Simulation summary

1. tetragonal Zr₃Mo (space group P4/nmm, No. 129): HSE06 hybrid DFT ΔHf 0.08 eV/atom